We ran r2SCAN+rVV10 on the reaction P=O + H2 → P(H)-OH of one molecule with one P=O bond in B/P co-doped amorphous silica (3 B and 2 P per 14 Si, Si28B6P4O75 supercell) (at one 1.46 Å bond picked as typical, with the attacked P bonded to 4 O, and the double bond's O to 1 P) (remark: the glass is a bond-switching model) and found that its ZPE correction to the energy of the unreacted molecule next to the bond (relative to the free gas and bare glass) is 0.08 eV, its zero-point energy (ZPE) contribution to the transition state energy, referenced to the isolated molecule and the empty glass is 0.12 eV and its ZPE correction to the reaction energy (from the gas-phase molecule and pristine glass) is 0.31 eV.
When the reaction Si-C + HBr → Si-Br + H-C of one molecule with one Si-C bond in H-free a-SiO_xC_y with 9 at.% C (cell composition Si42C10O64) (at a representative 1.89 Å Si–C bond, with the attacked Si coordinated by 2 O and 2 C, and the leaving C by 4 Si at 82°, 112° and 120° to that bond) is calculated with r2SCAN+rVV10 (remark: the glass is a bond-switching model), the ZPE correction to the energy of the unreacted molecule next to the bond (relative to the free gas and bare glass) is 0.03 eV, the zero-point energy (ZPE) contribution to the transition state energy, referenced to the isolated molecule and the empty glass is -0.01 eV and the ZPE correction to the reaction energy (from the gas-phase molecule and pristine glass) is 0.16 eV.
When the reaction Al-O + NH3 → Al-NH2 + H-O of one molecule with one Al-O bond in a-LaAlO3 (at one 1.78 Å bond picked for a low transition state and for a low product, with the attacked Al bonded to 4 O, and the leaving O to 3 Al and 1 La at angles of 91°, 92° and 175° to the bond) is calculated with r2SCAN+rVV10 (remark: a learned potential made the glass), the ZPE correction to the energy of the unreacted molecule next to the bond (relative to the free gas and bare glass) is 0.16 eV.
We ran r2SCAN+rVV10 on the reaction Si-O + H2S → Si-SH + H-O of one molecule with one Si-O bond in FSG (SiOF) with 7 at.% F (modeled as Si36F8O68) (single site chosen for a low-energy product: bond length 1.63 Å, Si under attack with 4 O neighbors, departing O with 2 Si neighbors and a bond angle of 128°) (remark: the glass is a bond-switching model) and found that its ZPE correction to the energy of the unreacted molecule next to the bond (relative to the free gas and bare glass) is 0.09 eV and its ZPE correction to the reaction energy (from the gas-phase molecule and pristine glass) is 0.13 eV.
We ran r2SCAN+rVV10 on the reaction Nb-O + CH3OH → Nb-OCH3 + H-O of one molecule with one Nb-O bond in a-Nb2O5 (representative scissile bond of 2.15 Å, attacked Nb center 6-fold coordinated by O, departing O 3-fold by Nb, angled 118° and 131° from that bond) (remark: a learned potential made the glass; other bonds change too) and found that its ZPE correction to the energy of the unreacted molecule next to the bond (relative to the free gas and bare glass) is 0.13 eV.
We ran r2SCAN+rVV10 on the reaction Ge-Se + HBr → Ge-Br + H-Se of one molecule with one Ge-Se bond in a-GeSe2 (local geometry of one site selected for a low transition state: Ge–Se 2.39 Å, Ge–Se–Ge 103°, 4 Se nearest neighbours at the attacked Ge, 2 Ge at the leaving Se) (remark: a learned potential made the glass; counted from a lower form of the glass) and found that its ZPE correction to the energy of the unreacted molecule next to the bond (relative to the free gas and bare glass) is 0.03 eV and its ZPE correction to the reaction energy (from the gas-phase molecule and pristine glass) is 0.05 eV.
When the reaction Si-O + HCl → Si-Cl + H-O of one molecule with one Si-O bond in low-density amorphous SiO2 network (for one representative 1.62 Å Si–O bond, attacked Si coordinated by 4 O, leaving O by 2 Si, Si–O–Si angle 129°) is calculated with r2SCAN+rVV10 (remark: the glass is a bond-switching model), the ZPE correction to the energy of the unreacted molecule next to the bond (relative to the free gas and bare glass) is 0.04 eV, the zero-point energy (ZPE) contribution to the transition state energy, referenced to the isolated molecule and the empty glass is 0.11 eV and the ZPE correction to the reaction energy (from the gas-phase molecule and pristine glass) is 0.13 eV.
We ran r2SCAN+rVV10 on the reaction La-O + CH3OH → La-OCH3 + H-O of one molecule with one La-O bond in amorphous La2Si2O7 (at one 2.74 Å bond picked as typical, with the attacked La bonded to 7 O, and the leaving O to 4 La at angles of 94°, 105° and 133° to the bond) (remark: a learned potential made the glass; other bonds change too) and found that its ZPE correction to the energy of the unreacted molecule next to the bond (relative to the free gas and bare glass) is 0.08 eV, its zero-point energy (ZPE) contribution to the transition state energy, referenced to the isolated molecule and the empty glass is 0.08 eV and its ZPE correction to the reaction energy (from the gas-phase molecule and pristine glass) is 0.08 eV.
We ran r2SCAN+rVV10 on the reaction Ca-O + NH3 → Ca-NH2 + H-O of one molecule with one Ca-O bond in a-CaMgSi2O6 (one representative site: d(Ca–O) = 2.41 Å, attacked Ca neighbors 7 O, leaving O neighbors 1 Si + 3 Ca, ∠Ca–O–X = 98°, 101°, 161° from this bond) (remark: a learned potential made the glass; other bonds change too; includes a lasting rearrangement of the glass) and found that its ZPE correction to the energy of the unreacted molecule next to the bond (relative to the free gas and bare glass) is 0.14 eV.